Computed values

LaPdGeSi [Cmcm] | r2SCAN | principal component of the electric field gradient at the lanthanum site 2.81 ×10²¹ V/m² | quadrupole asymmetry parameter for lanthanum 0.87 | magnitude of the La quadrupole coupling constant 14.0 MHz | position of the highest-frequency peak in the lanthanum NQR spectrum 2.76 MHz | principal component of the electric field gradient at the palladium site 1.16 ×10²¹ V/m² | quadrupole asymmetry parameter for palladium 0.30
MoPd6Au [P4/mmm, no. 123] | r2SCAN | bulk modulus B 194 GPa